Simulation summary

We ran r²SCAN+rVV10 on tetragonal RuRh2NiAl4 in P4mm, No. 99 and found that its electronic DOS in a window of about ±0.2 eV centered on the Fermi energy is 0.245 states/eV per atom.
When Sc3CuZn3Si2 in P-62m is calculated with BEEF-vdW, the electronic DOS in a window of about ±0.2 eV centered on the Fermi energy is 0.296 states/eV per atom.
We ran HSE12 on the (001) surface of NiCu2Sn4 in C2/m (5.1 Å film) (remark: doubtful) and found that its electronic DOS in a window of about ±0.2 eV centered on the Fermi energy is 0.221 states/eV per atom.
We ran r²SCAN+D3(BJ)-ATM on the (001) face of monoclinic Au5Zn2 in C2/c, No. 15 (7.3 Å thin film) (remark: doubtful) and found that its electronic DOS in a window of about ±0.2 eV centered on the Fermi energy is 0.286 states/eV per atom.
We ran HISS on the (101) face of tetragonal Y3CuZn2 in P4/mmm, No. 123 (6.6 Å thin film) and found that its electronic DOS in a window of about ±0.2 eV centered on the Fermi energy is 0.817 states/eV per atom.
We ran PBEsol+SOC on a thin (001)-oriented layer of Sc2N (t ≈ 7 Å, outermost Sc atoms replaced with Ti) and found that its electronic DOS in a window of about ±0.2 eV centered on the Fermi energy is 1.058 states/eV per atom, its highest spin moment of any atom is 0.368 Bohr magnetons and its largest orbital moment magnitude on any atom is 0.005 Bohr magnetons.
When trigonal Sc3Sb2S in P-3m1, No. 164 is calculated with DFT-LDA, the electronic DOS in a window of about ±0.2 eV centered on the Fermi energy is 0.365 states/eV per atom.
When the (10-10) surface of Y4PdZn2Al in R-3m (5.7 Å film) is calculated with HSE06 hybrid DFT, the electronic DOS in a window of about ±0.2 eV centered on the Fermi energy is 0.541 states/eV per atom.
We ran AM05 on a thin (100)-oriented layer of Ca2Cu2Ga (t ≈ 8 Å, outermost Ca atoms replaced with Cd) and found that its electronic DOS in a window of about ±0.2 eV centered on the Fermi energy is 0.559 states/eV per atom.
We ran HISS on a thin (110)-oriented layer of NbRh2Al (t ≈ 8 Å, outermost Al atoms replaced with Ga) and found that its electronic DOS in a window of about ±0.2 eV centered on the Fermi energy is 0.681 states/eV per atom.
We ran DFT-LDA on the (110) surface of Hf3Au5 in P4/mmm (7.4 Å film) and found that its electronic DOS in a window of about ±0.2 eV centered on the Fermi energy is 0.701 states/eV per atom.
When tetragonal CrNi5 in P4/mmm, No. 123 is calculated with r2SCAN meta-GGA, the electronic DOS in a window of about ±0.2 eV centered on the Fermi energy is 1.152 states/eV per atom, the DOS spin polarization near E_F is -40.15 % and the highest spin moment of any atom is 0.765 Bohr magnetons.